Computed values

[TASK] V_O + H near the interface of o-Hf0.5Zr0.5O2(100) on amorphous Al2O3, 0.0 Å into the amorphous Al2O3 from interface 1 (remark: one site in one model; shallow levels aren't counted; the passivant doesn't stay bonded at the defect; its depth differs with its charge): lowest-energy charge state with the Fermi level at the valence-band maximum of orthorhombic Hf0.5Zr0.5O2 = 3 e, lowest-formation-energy charge state at the CBM of orthorhombic Hf0.5Zr0.5O2 = -1 e
[HSE06 hybrid DFT] interstitial O near the orthorhombic Hf0.5Zr0.5O2(100)/amorphous SiO2 interface, 1.6 Å into the orthorhombic Hf0.5Zr0.5O2 from interface 2, bonded to 2 Hf + 1 O + 1 Zr at charge +2, bonded to 1 Hf + 2 Zr at charge -2 (remark: one site in one model; shallow levels aren't counted; includes a wider rearrangement of the stack; the defect moves or rebonds away from this site; its depth differs with its charge): lowest-energy charge state with the Fermi level at the valence-band maximum of orthorhombic Hf0.5Zr0.5O2 = 2 e, lowest-formation-energy charge state at the CBM of orthorhombic Hf0.5Zr0.5O2 = -2 e